DFT results

DFT-r2SCAN gives CrCoP (space group Pnma) a plasma frequency of 1.63 eV, an rms Fermi velocity ⟨v_F²⟩^(1/2) of 1.58 ×10⁵ m/s, a ρ·λ of 31.8 ×10⁻¹⁶ Ω m², a minimum unscreened plasma frequency of 1.01 eV, a largest principal value of ωp of 2.31 eV and a ρλ product along the best axis of 17.0 ×10⁻¹⁶ Ω m².

DFT-r2SCAN gives Sc₆Cu₅Al (space group Cmmm) a plasma frequency of 3.60 eV, an rms Fermi velocity ⟨v_F²⟩^(1/2) of 3.64 ×10⁵ m/s, a ρ·λ of 14.7 ×10⁻¹⁶ Ω m², a minimum unscreened plasma frequency of 3.50 eV, a largest principal value of ωp of 3.67 eV and a ρλ product along the best axis of 14.1 ×10⁻¹⁶ Ω m².